Simulation summary

Crystal  Space group  Theory  Position of the reflectivity dip [nm]  Reflectance at the dip [%]
Ca<sub>2</sub>Cu<sub>3</sub>GaGe<sub>4</sub>  P-4m2  r2SCAN  560  46
CaLa2Ni2  P4/mbm  r2SCAN  440  51
LaRh<sub>2</sub>In<sub>2</sub>  P4/nmm  r2SCAN  720  53
YPt<sub>3</sub>P  I4mm  r2SCAN  560  41
V13Rh3  Amm2  r2SCAN  450  57
CsC<sub>6</sub>  P6<sub>3</sub>/mmc  r2SCAN  450  5
Ca2PdZn3Ge4  P-4m2  r2SCAN  480  47
Mg<sub>5</sub>Ag<sub>2</sub>Ga<sub>5</sub>  C2/m  r2SCAN  670  71
MgHfIrPt  I-4m2  r2SCAN  400  40
YSc<sub>4</sub>Ni<sub>5</sub>  P4/mmm  r2SCAN  530  36
LaYC  Pmmn  r²SCAN+rVV10  740  39
ScHfCu2  Fm-3m  r2SCAN  440  33
MnNi3  P63/mmc  r2SCAN  440  56
La<sub>6</sub>SnP<sub>2</sub>Se<sub>3</sub>  C2/m  r²SCAN+rVV10  610  22
Pt2InSn  P-6m2  r2SCAN  480  44
Hf<sub>5</sub>Ti  P-62m  r2SCAN  670  55
Fe<sub>2</sub>Co<sub>4</sub>AlSi  R-3m  r2SCAN  420  49
Sr<sub>2</sub>MgIr<sub>4</sub>Ge<sub>3</sub>  P-4m2  r2SCAN  510  49
Sc<sub>4</sub>SiAsTe<sub>2</sub>  P2/m  r2SCAN  500  35
YNbSn  P4/nmm  r2SCAN  620  48
SrIrIn<sub>3</sub>  Imma  r2SCAN  540  47
Sr2PdAl3  P63/mmc  r2SCAN  630  50
NiCu5Al2  Pbam  r2SCAN  480  46
MnCo  R-3m  r2SCAN  480  52